N solute at the Σ13(320)[001] symmetric tilt grain boundary of fcc Cu, interstitial, 1.45 solute atoms per nm² by r2SCAN → d_min(N-Cu) 1.96 Å, nitrogen solute charge by Bader partitioning -1.22 e, Δδ_n (normal expansion, relative to clean GB) 0.05 Å